Calculated properties

Task: estimate the r²SCAN+D3(BJ) result for vanadium molybdenum telluride (V₂MoTe₆) [C2/m, #12] (uniaxial [100] strain of -0.75%).
Answer: volume 25.0 Å³ per atom

Q: What does HSEsol give for MnTaSe3 [P21/m] (at 4 GPa)?
A: The calculated energy gap is 0.00 eV.